Computed values

PBEsol run on zinc diphosphide (ZnP2) in #33 finished: calculated widest gap near the Fermi level = 1.334 eV, calculated gap between filled and empty levels = 1.334 eV; vs lab value: ZnP2 (β): band gap 1.6 eV (single crystal, direct, forbidden transition, E perpendicular to c, optical absorption)
HSE06 run on NaLi2MoF6 in R-3, O substituting for F, 1 in 24 finished: calculated widest gap near the Fermi level = 2.370 eV, calculated gap between filled and empty levels = 2.370 eV, net spin moment of the cell = 11 μB, largest spin moment on one atom = 2.003 μB
HSE06+D3(BJ) run on Hf3Se4Te2 in C2/m finished: calculated widest gap near the Fermi level = 0.478 eV, calculated gap between filled and empty levels = 0.478 eV
PBEsol+D3(BJ) run on AlBr4 in P-1 finished: calculated widest gap near the Fermi level = 2.085 eV, calculated gap between filled and empty levels = 2.085 eV
DD-RSH-CAM run on SrBaSe2O8 in #148 finished: calculated widest gap near the Fermi level = 8.993 eV, calculated gap between filled and empty levels = 8.993 eV
vdW-DF2 run on Sr2B2S5 in #1 finished: calculated widest gap near the Fermi level = 2.696 eV, calculated gap between filled and empty levels = 2.696 eV
r2SCAN run on stannite SnCu2MgS4, silver dopant on a copper site, 25% Ag doping finished: calculated widest gap near the Fermi level = 0.618 eV, calculated gap between filled and empty levels = 0.618 eV; vs lab value: undoped SnCu2MgS4 (I-42m): band gap 1.6 eV
mBEEF run on Sr2HFCl2 in #115, iodine dopant on a chlorine site, sublattice concentration 1/16 finished: calculated widest gap near the Fermi level = 5.183 eV, calculated gap between filled and empty levels = 5.183 eV
HSE06 run on In5PAs2Sb2 in Imm2 finished: calculated widest gap near the Fermi level = 0.341 eV, calculated gap between filled and empty levels = 0.341 eV
r2SCAN run on VNbO5 in #5, neutral oxygen vacancy (site 1 of 6), simulation box of 28 atoms finished: calculated widest gap near the Fermi level = 1.190 eV, calculated gap between filled and empty levels = 0.956 eV
DD-r²SCANH run on CaSrNI in #187, neutral nitrogen vacancy, simulation box of 32 atoms (remark: doubtful) finished: calculated widest gap near the Fermi level = 1.290 eV, net spin moment of the cell = 0.500 μB, largest spin moment on one atom = 0.029 μB
HSE06 run on spinel nickel germanate finished: calculated widest gap near the Fermi level = 3.781 eV, calculated gap between filled and empty levels = 3.781 eV, largest spin moment on one atom = 1.740 μB; vs lab value: ordered moment 2.2 μB (cubic, for Ni, 4.2 K)
r²SCAN+rVV10 run on RuGa2 in Fddd, Re substituting for Ru, 1 in 16 finished: calculated widest gap near the Fermi level = 0.304 eV, calculated gap between filled and empty levels = 0.000 eV; vs lab value: undoped RuGa2 (Fddd): band gap 0.42 eV (thermal gap)
r2SCAN run on GaIn5P6 in #21, neutral phosphorus self-interstitial, simulation box of 24 atoms finished: calculated widest gap near the Fermi level = 0.572 eV, calculated gap between filled and empty levels = 0.000 eV
r²SCAN+rVV10 run on spinel magnesium orthosilicate, molybdenum dopant on a silicon site, sublattice concentration 1/8 finished: calculated widest gap near the Fermi level = 3.053 eV, calculated gap between filled and empty levels = 2.242 eV; vs lab value: undoped Mg2SiO4 (forsterite, Pnma): band gap 8.7 eV (300 K, normal-incidence specular reflectance)
GW (G0W0 from HSE06) run on AlGa4InSb6 in #3, neutral indium antisite on the gallium site (site 2 of 2), simulation box of 24 atoms finished: calculated widest gap near the Fermi level = 0.987 eV, calculated gap between filled and empty levels = 0.987 eV